Within PET-OMAD-S (machine-learned potential), MgZnO$_{2}$ (space group Cmmm) is found to have a direction-averaged lattice contribution to the thermal conductivity at 300 K of 24.70 W/mK and an average lattice thermal conductivity of the isotopically pure crystal at 300 K of 26.14 W/mK.